Simulation summary

r2SCAN meta-GGA gives an O atom (bonded to 1 Ga and 2 Zn; 2.84 Å from the defect) at interstitial H (charge -1; as H on metal; nearest metals Zn at 1.6 Å, Zn at 1.7 Å, Zn at 2.8 Å, Ga at 3.0 Å and Zn at 3.1 Å) in Ga-Zn-O in the amorphous phase (Ga:Zn at. ratio 2:1) (remark: such values missed their lab check; a learned potential made the glass; usually not the lowest form at this charge) a ¹⁷O quadrupolar coupling constant C_Q of 4.29 MHz and an asymmetry ηQ of the quadrupole coupling tensor of 0.66.